Simulation summary

low-quartz SiO2 (0001) surface capped with F at 9.7 atoms per nm², etch step (*O)SiF3 + CF4(g) → *OCF3 + SiF4(g) (CF4 breaking the last Si-O back bond; once the site has reacted with 1 HF), 1.44 nm² cell by r2SCAN+rVV10 (remark: charges from the smooth valence density) → net atomic charge of the reacting O in the TS from Bader analysis -1.54 e, net atomic charge of the reacting Si in the TS from Bader analysis 3.31 e, net atomic charge of the reacting C in the TS from Bader analysis 2.64 e, net atomic charge of the reacting F in the TS from Bader analysis -0.83 e